1. organosilicate glass (SiCOH) with one methyl group to three Si (modelled as Si30C10O55H30), one Xe atom, at one cell's lowest site, centred 3.11 Å from the nearest atom of the undisturbed glass, closest contact Xe to H 3.24 Å, at rest: r²SCAN+rVV10 (remark: the glass is a bond-switching model) net Bader charge of the xenon atom 0.03 e, maximum atomic displacement of the glass 0.15 Å, ΔE_strain of the amorphous host 0.00 eV